Simulation summary

| Crystal | Symmetry | Case | Theory | Remark | Result |
|---|---|---|---|---|---|
| W | Im-3m, No. 229 | germanium on the tungsten sublattice at the γus configuration for (110) slip by 1/2[1-11] | DFT-r2SCAN | not checked against measurements | segregation energy (on the site nearest the fault plane, negative if bound) -1.015 eV; change in the fault energy per 1% of sites (estimated for a dilute random solution) -43.2 mJ/m² |
| amorphous indium gallium oxide (In:Ga = 1:1 in atomic ratio) with interstitial hydrogen | - | 2-In environment, 6-site mean | DFT-HSE06 | a learned potential made the glass; probably too shallow; leaves out levels buried in the valence band | filled Kohn-Sham level of H relative to the conduction band minimum (charge -1) -2.31 eV |
| gaseous ZrCp2Me | - | name: bis(cyclopentadienyl)(methyl)zirconium | ωB97X-D3(BJ) | - | shortest Zr-C distance (center to ligand) 2.278 Å; longest Zr-C distance (center to ligand) 2.518 Å; C-Zr-Cp angle 111 degrees; Cp-Zr-Cp angle 138 degrees |
| ZrBi | Cmcm | r2SCAN structure, axes a < b < c | HSE06 + Boltzmann transport with a constant mean free path | the same calculation in r2SCAN missed its lab check | apparent carrier density from the size of the mean Hall coefficient at 295 K 1.17 ×10²² cm⁻³; Hall mobility at 295 K per nm of mean free path 1.71 cm²/(V s) |
| acetic acid adsorbed on diamond(100)-(2×1), with one H on each dimer atom | - | molecularly adsorbed at 0.99 per nm² | rev-vdW-DF2//r2SCAN+rVV10 | not checked against measurements | adsorption energy (negative if bound) -0.25 eV |
| Si nitride Si-N bond cleavage by HF2⁻ (SiF3-N(SiH3)2 cluster, aqueous phase) | - | with 3 extra explicit water molecules and 1 M etchant, via an associative route | r2SCAN-D4/SMD//B3LYP-D4 | this method missed its lab check; in ωB97M-V/SMD it lies below a neighboring minimum, so is no barrier from that side | Gibbs energy of the first transition state relative to the separated reactants (Si-F forms and H transfer, 25 °C) 21.4 kJ/mol |
| TiN | Fm-3m | F trapped at a vacancy of N, F next to 6 Ti and 12 N, including the vacancy's formation, F taken from F2 gas, removed N referred to the pure element | r2SCAN+rVV10 on rescaled r2SCAN geometries | not checked against measurements | solution energy (without zero-point energy) -0.17 eV; solution energy (with zero-point energy from r2SCAN) -0.15 eV |
| amorphous 1:3:6 indium-gallium-zinc oxide | - | O atom (bonded to 1 Ga and 3 Zn at 1.84 to 2.20 Å), pristine structure from quench run 2 | r2SCAN with semicore states | such values missed their lab check; a learned potential made the glass | quadrupole coupling C_Q of ¹⁷O 3.34 MHz |